With r2SCAN meta-GGA, we obtain for a Ga1 N4 Sc1 Y2(010) slab [C2/m] (film thickness 8.1 Å) an electron affinity of 2.37 eV. With HISS, we obtain for a two-dimensional crystal of Hf2 S8 Sn1 Ti1 [C2/m] (thickness 1 layer) an electron affinity of 5.60 eV. Calculations on a two-dimensional crystal of In1 S3 Si1 with r2SCAN meta-GGA yield an electron affinity of 4.24 eV. With vdW-DF2, we obtain for an Ag2 F8 Pd1 Sn1(110) slab [P-1] (film thickness 7.5 Å) an electron affinity of 6.00 eV. With DFT (PBEsol), we obtain for the (11-20) surface of CsRbHCl [R3m] (4.5 Å film) an electron affinity of 0.75 eV. With r²SCAN+rVV10+SOC, we obtain for the (001) surface of LaAuS2 [Pmma] (17.3 Å film) an electron affinity of 3.89 eV. With DFT-LDA, we obtain for a neutral Br vacancy (next to 1 Ca and 2 Pb) in a sheet of Ca2PbBr6 (27-atom cell) (remark: doubtful) an electron affinity of 4.79 eV. With r2SCAN meta-GGA, we obtain for a Cu1 La1 Se3 Sr1(010) slab [P21/m] (film thickness 8.2 Å) an electron affinity of 2.80 eV.